compound & space group & system & theory & remark & result \\
\hline
Na$_{2}$CN$_{2}$ & C2/m, no. 12 & +1% equibiaxial strain in (001) & GGA-PBEsol & - & hole mass (harmonic mean over directions) 2.593 m_e; energy relative to the unstrained cell 0.531 meV/atom; mean in-plane stress, positive in tension 0.768 GPa \\
C$_{3}$H$_{3}$BrN$_{2}$O$_{3}$ & P2$_{1}$/m, no. 11 & - & rVV10 & without LO-TO splitting & highest zone-center phonon frequency 3113 cm⁻¹ \\
Co$_{4}$Ru$_{5}$ & I4/mmm, no. 139 & under uniaxial strain of +1% in the [110] direction & r²SCAN & - & density of states within about 0.2 eV of the Fermi level 1.177 states/eV per atom; energy relative to the unstrained cell 1.267 meV/atom; uniaxial stress, positive in tension 3.460 GPa \\
TiWCoCu & Pm & - & r²SCAN & - & formation energy 0.05 eV per atom \\
CrMn$_{2}$Ir & Fm-3m, no. 225 & - & r²SCAN & doubtful: the cell is unstable against strain in DFT & elastic constant C11 150.1 GPa; elastic constant C12 174.6 GPa; elastic constant C44 110.8 GPa \\
SiH$_{4}$ & C2/c, no. 15 & - & DD-r2SCANH & - & theoretical band gap 9.86 eV \\
CsScS$_{2}$ & P6$_{3}$/mmc, no. 194 & - & DFT-LDA & - & volume 24.0 Å³ per atom \\
Rb2UBr6 & Fm-3m & +4.5% biaxial strain in the (001) plane, other dimensions held & GGA-PBEsol & - & net magnetic moment 0.22 μB per atom \\
Rb$_{2}$Li$_{4}$UO$_{6}$ & P-3m1, no. 164 & - & GGA-PBEsol & - & hole mass (harmonic mean over directions) 1.751 m_e \\
cubic perovskite CaVO$_{3}$ & - & at the lattice parameters of SrVO$_{3}$ & r²SCAN & - & theoretical band gap 0.00 eV \\
ZrCo$_{6}$Ge$_{4}$Si$_{2}$ & P-6m2, no. 187 & +1% equibiaxial strain in (0001) & r²SCAN & - & volume 12.7 Å³ per atom \\
Zn$_{4}$P$_{6}$N$_{12}$S & I-43m, no. 217 & - & r²SCAN & - & volume 11.8 Å³ per atom \\